Calculated properties

Q: What does PBEsol give for the Tc2Mo2C3(10-11) surface (P63/mmc)?
A: The E_vac − EF is 4.93 eV.

Q: What does r2SCAN give for the Al8Re3Sc(20-21) surface (P6/mmm)?
A: The surface energy σ is 1.29 J/m2.

Task: estimate the PBE0 result for Ca24Mg7PtO32 (Fmmm).
Answer: mean atomic volume 12.8 Å^3/atom

Task: estimate the HSE06 result for magnesium orthoarsenate (P4332).
Answer: magnetization M 0.00 Bohr magnetons per atom

Task: estimate the BEEF-vdW, on RPBE's structures result for the GaFe2(01-11) surface (P-3m1) (slab: large).
Answer: H adsorption energy (BEEF-vdW) -0.26 eV, Cl adsorption energy (BEEF-vdW) -1.22 eV and BEEF-vdW adsorption energy difference (H minus Cl) 0.96 eV

Task: estimate the the study of adsorption in HSE06+D4 (starting from r²SCAN's structures) result for the BiSb2O6(100) surface (C2/c) (slab: large).
Answer: HSE06-D4 adsorption energy of OH 1.77 eV

Task: estimate the r2SCAN result for KBiO3 (R-3).
Answer: E_form -1.29 eV atom⁻¹

Task: estimate the HSE06 result for Al2CS (P-3m1).
Answer: computed band gap Eg 3.36 eV

Q: What does r2SCAN give for the (001) surface of Cu6SnWS8 (P-4m2)?
A: The surface energy σ is 0.39 J/m2.

Task: estimate the r2SCAN result for TlLa2SbO6 (P21/c).
Answer: E_form -2.54 eV atom⁻¹

Q: What does r2SCAN give for D019 Fe3Ge (P63/mmc)?
A: The shear modulus μ is 57 GPa and the Young's modulus E is 151 GPa.

Task: estimate the r²SCAN+rVV10 result for a neutral vacancy on the Te sublattice in Ca2Sr3As2Te2 (R-3m) (Te-rich chemical potentials).
Answer: energy of formation 4.66 eV

Task: estimate the r²SCAN+rVV10 result for Ta2SrBaO4N2 (Pmma).
Answer: E_form -2.73 eV atom⁻¹

Task: estimate the HSE06 result for Al2InN3 (Cmc21).
Answer: computed band gap Eg 3.54 eV

Q: What does r2SCAN give for BaYCuS3 (Cmcm)?
A: The theoretical density is 4.61 g/cm3, the energy above the convex hull of competing phases is -59 meV per atom and the cohesive energy (E_coh) is 5.14 eV atom⁻¹.

Task: estimate the r2SCAN result for MoAlGa6In8F32 (P2/m).
Answer: mean atomic volume 15.9 Å^3/atom